Calculated properties

When H atom elimination from SiH(OSiH₃) upon gas-phase electron capture to leave the Si(OSiH₃)⁻ anion is calculated with B2GP-PLYP-D3(BJ)//ωB97X-D3(BJ) (remark: not checked against measurements), the thermochemical threshold energy at 0 K is 2.36 eV. We ran PBE0-D3(BJ)//ωB97X-D3(BJ) on the gas-phase reaction e + Fe(CO)₄(OH₂) → CO⁺ + Fe(CO)₃(OH₂) + 2e (remark: not checked against measurements; the double hybrid and the other functionals disagree) and found that its thermochemical threshold energy at 0 K is 14.95 eV. When an O vacancy in amorphous InGaZnO4 (168-atom sample no. 7) is calculated with HISS (remark: a learned potential made the glass; not checked against measurements; corrected for the glass's own relaxation), the long-range migration barrier from the deepest site (charge +2) is 1.75 eV. We ran RPBE on a 5-atom Sb cluster on bare TiN(111), ending in Ti (unreacted with the surface) (remark: the same calculation in r2SCAN+rVV10 missed its lab check; a larger cell may hold a lower, longer shape; the slab's magnetism may be an artefact; the heaped form may be barely stable, or a saddle) and found that its energy of the heaped or upright form less the flat-lying form is 4.49 eV. We ran r2SCAN-D4/SMD//B3LYP-D4 on N(CH₃)₄⁺-assisted Si–O cleavage by aqueous OH⁻ in the Si(OH)₂F-OSi(OH)₃ model of SiO₂ (associative route in 1 M pre-associated etchant with 3 extra explicit solvent waters) (remark: this method missed its lab check) and found that its Gibbs energy of the reactant complex relative to the separated reactants (25 °C) is -53.4 kJ/mol, its Gibbs energy of the first transition state relative to the separated reactants (Si-O forms and H transfer, 25 °C) is -15.9 kJ/mol, its Gibbs energy of the intermediate relative to the separated reactants (adduct, 25 °C) is -42.8 kJ/mol, its Gibbs energy of the second transition state relative to the separated reactants (Si-O breaks, 25 °C) is -7.1 kJ/mol and its Gibbs energy of the product complex relative to the separated reactants (25 °C) is -39.5 kJ/mol. When hydrogen at an interstitial site complexed with carbon at an interstitial site in Si (silicon) (charge 0, spin 1/2, about C1 symmetry, nucleus: Si with 4 Si at 2.36 to 2.43 Å, 5.69 Å from the atom with the most spin) is calculated with r2SCAN on HSE06 geometries, the net spin on the atom (in its Voronoi cell) is 0.047 electrons. We ran HSE06 hybrid DFT on aluminum-site arsenic in AlSb (aluminum antimonide) (remark: spin-orbit coupling matters here, and is left out) and found that its transition level above valence band (+1/0) is 0.65 eV and its transition level below conduction band (+1/0) is 1.11 eV. We ran r2SCAN meta-GGA on N on O's site in amorphous In2O3 (at an O site originally bonded to In at 2.06 Å, In at 2.13 Å, In at 2.21 Å, In at 2.44 Å, Fermi level at the conduction band minimum, against ½N2 and ½O2) (remark: a learned potential made the glass; not checked against measurements, and a related check on crystals missed; a single hole may be bound too weakly; one site in one model) and found that its formation energy (charge 0) is 4.84 eV. When the Sc + Cu system (two neutral atoms in free space) (lowest-energy spin-unrestricted solution found) is calculated with scalar-relativistic r2SCAN (remark: spin-contaminated, so the true ground state's may differ), the net number of unpaired spins (0.35 Å apart) is 0.00. When the reaction IrCl2(CO)* + CO(g) → IrCl2(CO)2* at the added Ir atom (originally bonded to 3 Ir) on adatom on Ir(111) (1.59 nm² surface cell) is calculated with rev-vdW-DF2//r2SCAN+rVV10 (remark: not checked against measurements; a state may be metastable), the reaction energy of the ligand's uptake is -1.66 eV. When adsorbed atomic O on 4H-SiC(0001) with a monolayer of OH (one on each top Si site) (at a coverage of 1.02/nm²) is calculated with r2SCAN on r2SCAN+rVV10 geometries (remark: an idealized termination; at best metastable, as a reacted form is lower), the shift of the vacuum level by the adsorbate (relative to the adsorbate-free surface) is 0.48 eV. When the reaction Hf(C2H5)3* + F* + Zn(C2H5)2(g) → Hf(C2H5)4* + ZnF(C2H5)(g) at a top Hf atom (originally bonded to 6 F) on HfF₄ surface with (100) orientation (1.52 nm² surface cell) is calculated with rev-vdW-DF2//r2SCAN+rVV10 (remark: not checked against measurements), the reaction energy of the ligand's uptake is 2.57 eV. We ran PBEsol (partly with r2SCAN force constants) + T-matrix on carbon at an interstitial site in Ge (germanium) (q = +1, spin S = 1/2) (remark: not checked against measurements; leaves out scattering by the defect's spin or reorientation; rough, as its electronic state depends on the k-points; the host's gap nearly or wholly closes in this functional; the force constants are rough; sensitive to a small gap between the defect's levels) and found that its resonant phonon-scattering frequency is 1.5 THz. When the gas-phase protonolysis TS for SiBr₄ + HCl → SiBr₃Cl + HBr (reaction path with 2S+1 = 1) is calculated with ωB97X-D3(BJ), the magnitude of the imaginary frequency is 416 cm-1 and the total Hirshfeld charge on the first reactant's atoms is -0.17 e. We ran ωB97M-V//ωB97X-D3(BJ) on SiH₃⁻ formation from Ir(SiH₃)(CO) by gas-phase DEA with loss of neutral Ir(CO) (remark: not checked against measurements; includes a large, rough spin-orbit shift) and found that its thermochemical threshold energy at 0 K is 1.27 eV. We ran DD-r2SCAN on nitrogen-site antimony in β-silicon nitride (N site with Si coordination number 3 and average bond distance 1.74 Å, supercell moment 1 μB for charge -1, 0 μB for charge -2, metastable atomic arrangement for charge -2) (remark: it has rearranged away from the named sites; one charge is never the lowest (negative U)) and found that its mass-weighted displacement ΔQ between the charge states (-1/-2) is 1.96 amu^½ Å and its largest displacement of an atom between the charge states (-1/-2) is 0.18 Å. When the reaction CH3CH2I* → CH3CHI* + H* on Cu(111) is calculated with harmonic transition-state theory on RPBE//rev-vdW-DF2, the log10 of the backward rate constant in s⁻¹ (300 °C, per site at unit coverages) is 6.1 and the log10 of the reaction probability per collision from the gas (300 °C) is -19.7. When an In atom (bonded to 6 O at 2.12 to 2.38 Å) in amorphous In-Ga-Zn-O (In:Ga:Zn = 5:1:3) (no defects, quench #3) is calculated with r2SCAN with semicore states (remark: such values missed their lab check, which had only other elements; a learned potential made the glass), the quadrupole coupling C_Q of ¹¹⁵In is -182 MHz. We ran B2GP-PLYP-D3(BJ)//ωB97X-D3(BJ) on the gas-phase dissociative ionization e⁻ + GaMe(NEt2) → GaMe⁺ + NEt2 + 2 e⁻ (remark: not checked against measurements) and found that its thermochemical threshold energy at 0 K is 9.37 eV. We ran rev-vdW-DF2//r2SCAN+rVV10 on the reaction Ru(chd)(CO)3 → Ru(chd)(CO)2* + CO (Ru(chd)(CO)3 = tricarbonyl(1,3-cyclohexadiene)ruthenium) on AlN(0001) with every outermost Al atom capped, 75% by NH₂ and 25% by NH₃ (1.00 nm² supercell) (remark: r2SCAN+rVV10 missed its lab check on barriers; the polar slab has an unscreened field) and found that its activation barrier (from the adsorbed state) is 2.13 eV and its transition-state energy (relative to the separated reactants) is 1.62 eV. When the reaction Si2H6(g) → Si2H5* + H* (dissociative adsorption) at the two atoms of one dimer (bare Si and bare Si) on bare Si₀.₂₅Ge₀.₇₅(001)-2×1 surface, epitaxially strained to silicon (−3.0%) (2.36 nm² surface cell) is calculated with r2SCAN+rVV10 (remark: not checked against measurements; one random arrangement of the alloy), the adsorption energy before reaction (negative if bound) is -0.64 eV and the reaction energy (from the separated reactants to the product) is -2.50 eV. We ran scalar-relativistic LDA on the Al + Sr system (two neutral atoms in free space) (most stable electronic state found, E = 0 for the dissociated atoms) (remark: not checked against measurements) and found that its interaction energy (0.2 Å apart) is 9308.4 eV, its interaction energy (0.25 Å apart) is 5776.8 eV, its interaction energy (0.3 Å apart) is 3760.2 eV, its interaction energy (0.35 Å apart) is 2570.3 eV, its interaction energy (0.4 Å apart) is 1837.4 eV and its interaction energy (0.45 Å apart) is 1360.1 eV. We ran HSE06 on r2SCAN+rVV10 geometries on Pca2₁ HfO₂ with 3.12% Sr on cation sites, compensated by vacancies on 1.56% of O sites ((111) epitaxial film, biaxial strain of +1%, alloy modelled by one Hf₃₁SrO₆₃ SQS, spatially uniform switching by oxygen transit through the metal planes, via Pbcm) (remark: not checked against measurements) and found that its switching barrier is 190.6 meV per formula unit. We ran r2SCAN-D4//ωB97X-D3(BJ) on the IrO + I⁺ + 2e⁻ channel in the electron ionization of gas-phase IrOI (remark: not checked against measurements; includes a large, rough spin-orbit shift; a ground state's spin is unsure) and found that its thermochemical threshold energy at 0 K is 13.48 eV.